Calculated properties

SiNb2N3 in P-3m1
functional: PBEsol
density of states within about 0.4 eV of the Fermi level: 0.326 states/eV per atom

Ti2TaCo3 in Cm
functional: PBEsol
density of states within about 0.4 eV of the Fermi level: 0.993 states/eV per atom

Ta2Nb5VN8 in P3m1
functional: PBE
density of states within about 0.4 eV of the Fermi level: 0.412 states/eV per atom

Ta5Ge3 in I4/mcm, on the lattice of Mo5Ge3
functional: PBEsol
density of states within about 0.4 eV of the Fermi level: 0.441 states/eV per atom

CoAuSe4 in P21/c
functional: LDA
density of states within about 0.4 eV of the Fermi level: 0.547 states/eV per atom

MoWAl2N4 in P3m1
functional: PBEsol
density of states within about 0.4 eV of the Fermi level: 0.582 states/eV per atom

Ta2Nb3TiC6 in Pm, -3.6% uniaxial strain along [010]
functional: r²SCAN+rVV10
density of states within about 0.4 eV of the Fermi level: 0.322 states/eV per atom

Mo3ReS8 in Pmm2, -3% biaxial strain in the (010) plane
functional: LDA
density of states within about 0.4 eV of the Fermi level: 0.223 states/eV per atom

NbZr3O8 in I4/mmm
functional: PBEsol
remark: doubtful
density of states within about 0.4 eV of the Fermi level: 0.333 states/eV per atom

Ta2TiCo9 in P-3m1
functional: PW91
density of states within about 0.4 eV of the Fermi level: 1.211 states/eV per atom

PtHgIn in R3m
functional: optB88-vdW
density of states within about 0.4 eV of the Fermi level: 0.424 states/eV per atom
energy relative to the P3m1 order with 67% unlike pairs: -9.162 meV/atom

Mo6InS8 Chevrel phase
functional: r2SCAN
density of states within about 0.4 eV of the Fermi level: 0.444 states/eV per atom

TiZr2Al in R-3m, +1.6% uniaxial strain along [11-20]
functional: PBE
density of states within about 0.4 eV of the Fermi level: 1.009 states/eV per atom
largest spin moment on one atom: 1.215 μB
energy relative to the unstrained cell: 1.058 meV/atom
uniaxial stress, positive in tension: 1.197 GPa

W3Hf5Si6Ge2 in Pmm2, on the lattice of W3Ti5Si6Ge2
functional: PBEsol
density of states within about 0.4 eV of the Fermi level: 0.384 states/eV per atom

TaNbCo6Al4 in Pmm2
functional: PBE
density of states within about 0.4 eV of the Fermi level: 0.581 states/eV per atom
spin polarisation near the Fermi level: 27.57 %
largest spin moment on one atom: 0.756 μB

W8SiCN6 in Fmm2
functional: WC
density of states within about 0.4 eV of the Fermi level: 0.423 states/eV per atom